Computed values

OH-terminated α-cristobalite SiO2(101) bearing 4.9 single Si–OH groups per square nanometer, In atom (in CH4InO; bonded to O and C, and to 2 O of the surface) of the adsorbed product of the step O-InMe2* + H2O → O-InMe(OH)* + CH4 (earlier: InMe3 binds at O-H and loses Me as CH4), coverage 0.61 per nm² | r²SCAN+rVV10 (remark: the product may have lower forms) | In–O bond length: 2.02 Å | In–C bond length: 2.13 Å | shortest In–O_surf bond distance: 2.01 Å | d_max(In–O) to the surface: 2.34 Å | Δz above the uppermost heavy atom of the adsorbate-free surface: 1.1 Å